Calculated properties

Within PET-OMat-S (machine-learned potential), Ge substituting for Mn in MnPS3 (C2/m) (1 in 6) (remark: doubtful: it includes the strain energy of another functional's geometry) is found to have a substitution energy of 0.8 eV.

Within HSE06@PBE, InAlO₃ (#161) is found to have a computed widest gap near the Fermi level of 4.034 eV and a computed gap between filled and empty levels of 4.034 eV.

Within r2SCAN, an O dopant on a C site (site 1 of 2) in Hf₅C₃N₂ (#12) (substituted fraction x = 1/9) is found to have a lattice constant a of 5.631 Å, a lattice constant b of 3.251 Å, a lattice constant c of 13.37 Å, a mean distance from the doped site to its 6 nearest neighbours of 2.386 Å and a change in volume per atom of -0.384 %.

Within PBEsol, a (010)-oriented Ti₂BC surface (#11) (film thickness 9.1 Å) is found to have a surface energy of 3.7 J/m².

A C dopant on a N site (site 6 of 6) in In₃Ga₂AlN₆ (#8) (dopant: C, 16.7%) was studied in PBEsol, where its lattice constant a equals 12.27 Å, its lattice constant b equals 3.347 Å, its lattice constant c equals 8.101 Å, its mean distance from the doped site to its 4 nearest neighbours equals 2.071 Å and its change in volume per atom equals 1.494 %.

Within AM05, a (0001)-oriented double hexagonal close-packed La surface (film thickness 9.1 Å) is found to have a density of states within about 0.2 eV of the Fermi level of 1.669 states/eV per atom.

a (112̄0)-oriented InGaAl₂P₄ surface (#156) (film thickness 5.9 Å) was studied in PBE, where its ionization potential equals 5.6 eV.

Within PBE, ordered PdGe₀.₅Si₀.₅ (#31) is found to have a density of states within about 0.2 eV of the Fermi level of 0.252 states/eV per atom.